With optB88-vdW, we obtain for Al4CuNi2(11-20) surface (R-3m) (6.1 Å thick film) an electronic density of states near the Fermi level (within about 0.2 eV) of 0.433 states/eV per atom.

Calculations on RuTi2B2(100) surface (P4/mbm) (5.8 Å thick film) with mBEEF yield an electronic density of states near the Fermi level (within about 0.2 eV) of 0.688 states/eV per atom.

With HSE, we obtain for the (010) surface of Hf2NiGeSi (C2/m) (7.7 Å film) an electronic density of states near the Fermi level (within about 0.2 eV) of 0.541 states/eV per atom.

With HSE, we obtain for Sc3RhGaAl2Sn2 (Amm2) an electronic density of states near the Fermi level (within about 0.2 eV) of 0.249 states/eV per atom.

Calculations on AlCu2Ag(110) surface (P4mm) (4.3 Å thick film) with r2SCAN+D3(BJ)+SOC yield an electronic density of states near the Fermi level (within about 0.2 eV) of 0.522 states/eV per atom.

Calculations on Ag2Pd3Pt(100) surface (P2_1/m) (7.9 Å thick film) with r²SCAN yield an electronic density of states near the Fermi level (within about 0.2 eV) of 0.968 states/eV per atom.

Calculations on IrRuO4(110) surface (I4_1md) (4.5 Å thick film) with LDA yield an electronic density of states near the Fermi level (within about 0.2 eV) of 0.870 states/eV per atom.

With HSE, we obtain for a (101) film of Sc2ZrGa2 (about 12 Å thick (on the ordered crystal's own axes)) an electronic density of states near the Fermi level (within about 0.2 eV) of 0.677 states/eV per atom.

With HSE03, we obtain for WRuO5(100) surface (Pmma) (5.8 Å thick film) an electronic density of states near the Fermi level (within about 0.2 eV) of 0.497 states/eV per atom.

Calculations on CuFe4Hf5(101) surface (P4/mmm) (6.1 Å thick film) with GGA-PBEsol yield an electronic density of states near the Fermi level (within about 0.2 eV) of 0.840 states/eV per atom.

With GGA-PBEsol, we obtain for Al4AgCo2Ir(11-20) surface (R-3m) (4.2 Å thick film) an electronic density of states near the Fermi level (within about 0.2 eV) of 0.775 states/eV per atom.

With r²SCAN, we obtain for Co3W(100) surface (I4/mmm) (8.9 Å thick film) (remark: doubtful) an electronic density of states near the Fermi level (within about 0.2 eV) of 0.677 states/eV per atom, a spin polarisation in the vicinity of the Fermi level of -25.67 % and a largest atomic spin magnetic moment of 1.921 μB.

With MS0, we obtain for VFe2Pd6 (Fmmm) (remark: doubtful) an electronic density of states near the Fermi level (within about 0.2 eV) of 0.586 states/eV per atom, a spin polarisation in the vicinity of the Fermi level of -45.44 % and a largest atomic spin magnetic moment of 3.326 μB.

Calculations on PrRu2P2 (I4/mmm) with BEEF-vdW yield an electronic density of states near the Fermi level (within about 0.2 eV) of 0.815 states/eV per atom, a spin polarisation in the vicinity of the Fermi level of 45.80 % and a largest atomic spin magnetic moment of 2.005 μB.

Calculations on Ru2V5(100) surface (C2/m) (9.3 Å thick film) with GGA-PBEsol yield an electronic density of states near the Fermi level (within about 0.2 eV) of 1.075 states/eV per atom.

With HSE, we obtain for the (101) surface of SrRh2Sn2 (I4/mmm) (4.1 Å film) (remark: doubtful) an electronic density of states near the Fermi level (within about 0.2 eV) of 0.521 states/eV per atom.

With MGGAC, we obtain for SnAg2Pd3(010) surface (Cmmm) (6.1 Å thick film) an electronic density of states near the Fermi level (within about 0.2 eV) of 0.278 states/eV per atom.

With r2SCAN+SOC, we obtain for PtIrGe2(010) surface (P2_1/m) (7.4 Å thick film) an electronic density of states near the Fermi level (within about 0.2 eV) of 0.475 states/eV per atom.

Calculations on Nb4Ta3(110) surface (I4/mmm) (4.6 Å thick film) with r²SCAN (remark: doubtful) yield an electronic density of states near the Fermi level (within about 0.2 eV) of 1.329 states/eV per atom.

Calculations on the (110) surface of Ti3MnPd4 (P4/mmm) (8.7 Å film) with HISS yield an electronic density of states near the Fermi level (within about 0.2 eV) of 0.380 states/eV per atom.

With mBEEF, we obtain for ZnNi2V(110) surface (P4/mmm) (5.4 Å thick film) an electronic density of states near the Fermi level (within about 0.2 eV) of 0.788 states/eV per atom.

With GGA-PBEsol, we obtain for the (10-11) surface of CoPt2O6 (P-31m) (12.0 Å film) an electronic density of states near the Fermi level (within about 0.2 eV) of 0.673 states/eV per atom, a spin polarisation in the vicinity of the Fermi level of -19.63 % and a largest atomic spin magnetic moment of 2.102 μB.

Calculations on a (001) film of MgV5Ru6 (about 13 Å thick ({110} on the underlying cubic axes), with Ni for the outermost Ru) with GGA-PBEsol yield an electronic density of states near the Fermi level (within about 0.2 eV) of 1.142 states/eV per atom, a spin polarisation in the vicinity of the Fermi level of 31.37 % and a largest atomic spin magnetic moment of 1.519 μB.

Calculations on NiMg2Si(11-20) surface (P6_3/mmc) (10.2 Å thick film) with HSE (remark: doubtful) yield an electronic density of states near the Fermi level (within about 0.2 eV) of 0.202 states/eV per atom.

Calculations on a two-dimensional (2D) nanosheet of AgGeSeS2 (C2/m) (2-layer stack) with r2SCAN+D3(BJ) yield an electronic density of states near the Fermi level (within about 0.2 eV) of 0.596 states/eV per atom.

With vdW-DF-C09, we obtain for a two-dimensional (2D) nanosheet of ScCl (R-3m) (3-layer stack) an electronic density of states near the Fermi level (within about 0.2 eV) of 1.779 states/eV per atom.

Calculations on Ti3C2O(010) surface (C2/m) (13.6 Å thick film) with HSE yield an electronic density of states near the Fermi level (within about 0.2 eV) of 0.285 states/eV per atom.

With optB88-vdW, we obtain for V5Si(010) surface (Cmmm) (18.3 Å thick film) an electronic density of states near the Fermi level (within about 0.2 eV) of 1.136 states/eV per atom.

With SCAN+rVV10, we obtain for NbTa6(10-11) surface (R-3) (8.2 Å thick film) an electronic density of states near the Fermi level (within about 0.2 eV) of 1.232 states/eV per atom.

With GGA-PBEsol, we obtain for Pd3Ti (I4/mmm) an electronic density of states near the Fermi level (within about 0.2 eV) of 0.541 states/eV per atom and an average v_F of 3.458 10⁵ m/s.

With GGA-PBEsol, we obtain for ordered Ta0.25Nb0.75O2(001) surface (Immm) (10.5 Å thick film) an electronic density of states near the Fermi level (within about 0.2 eV) of 0.488 states/eV per atom.

Calculations on Ir2Cr(10-10) surface (P-62m) (12.4 Å thick film) with TM yield an electronic density of states near the Fermi level (within about 0.2 eV) of 1.034 states/eV per atom, a spin polarisation in the vicinity of the Fermi level of 10.60 % and a largest atomic spin magnetic moment of 2.568 μB.